| crystal | symmetry | case | method | remark | surface energy [J/m²] |
|---|---|---|---|---|---|
| W4Mo | I4/m | (321) surface | DFT-r2SCAN | - | 3.74 |
| Zn₂AuInO₄ (01-15) | R3m | - | DFT-r2SCAN | may be polar | 1.17 |
| V8MoGe | P2/m | (001) surface | DFT-r2SCAN | - | 2.36 |
| Ta₃BC₂ (010) | Cmcm | - | DFT-r2SCAN | - | 1.57 |
| MoFe₃Al₆Si₂ (311) | C222 | - | DFT-r2SCAN | may be polar | 1.80 |
| NiTh₄N₄ (110) | P4/nmm | no spin | DFT-r2SCAN | - | 1.24 |
| fluorite CdF2 | Fm-3m | (111) surface | DFT-r2SCAN | - | 0.48 |
| GaV₄O₁₀ (001) | C2/m | - | DFT-r2SCAN | - | 0.16 |
| Na₄CdO₃ (031) | Imm2 | - | r2SCAN+rVV10 | - | 0.63 |
| Ni₂Pd₃ (0001) | R-3m | - | DFT-r2SCAN | - | 1.25 |
| lanthanum tantalum oxynitride (100) | I2₁2₁2₁ | - | r2SCAN+rVV10 | - | 1.72 |
| Cr2NiIr3 | P-62m | (11-21) surface | DFT-r2SCAN | - | 2.57 |